{"formula": "TiGaO3", "sg": "R3c", "xc": "PBEsol", "net magnetization [μ_B/atom]": 0.20}
{"formula": "C38-type MnAlGe(1 0 0) surface", "case": "3.8 Å slab", "xc": "PBE", "net magnetization [μ_B/atom]": 0.99}